When B1 barium monoselenide (+3.6% axial strain along [111] at fixed cross-section) is calculated with PET-OMat-S (machine-learned potential), the E_strain is 8.265 meV atom⁻¹ and the stress along the uniaxial loading direction (positive for tension) is 1.955 GPa.
We ran DFT (LDA) on potassium silicofluoride (Fm-3m, cubic) ((111)-plane biaxial strain: +1%, cell clamped out of plane) and found that its E_strain is -0.058 meV atom⁻¹ and its avg. in-plane stress (+ = tension) is 0.708 GPa.
We ran PET-OMat-S (machine-learned potential) on Ag5NiSn2 (Pmmn) (+0.8% biaxial strain in the (100) plane) and found that its E_strain is 0.606 meV atom⁻¹ and its avg. in-plane stress (+ = tension) is 0.664 GPa.
We ran DFT-PBE on a two-dimensional crystal of SnCuO₂ (uniaxial ΔL/L_0 = +3% along the in-plane direction orthogonal to a shortest lattice vector) and found that its E_strain is 3.195 meV atom⁻¹ and its in-plane uniaxial stress (+ tensile, − compressive) is 1.207 N/m.
We ran CHGNet 0.3.0 (machine-learned potential) on a two-dimensional crystal of tungsten(IV) sulfide (biaxial strain ε_∥ = -2%) and found that its E_strain is 7.291 meV atom⁻¹ and its mean in-plane stress (σ_xx + σ_yy)/2 (negative in compression) is -1.995 N/m.
We ran PET-OMat-S (machine-learned potential) on Li2PdO2 (Immm) (+3% biaxial strain in the (100) plane, other dimensions held) and found that its E_strain is 10.61 meV atom⁻¹ and its avg. in-plane stress (+ = tension) is 4.968 GPa.
We ran DFT-PBE on tetragonal calcium titanium trioxide ((001)-plane biaxial strain: +2.4%, cell clamped out of plane) and found that its E_strain is 13.71 meV atom⁻¹ and its avg. in-plane stress (+ = tension) is 7.912 GPa.
When Hf₄Ti₃N₇ (C2/m, monoclinic) (+2% axial strain along [010] at fixed cross-section) is calculated with PET-OMAD-S (machine-learned potential), the E_strain is 5.932 meV atom⁻¹ and the stress along the uniaxial loading direction (positive for tension) is 8.727 GPa.